DFT results

Task: estimate the r2SCAN meta-GGA result for tetragonal CaCu2O2 (I41/amd).
Answer: volume 13.1 Å³ per atom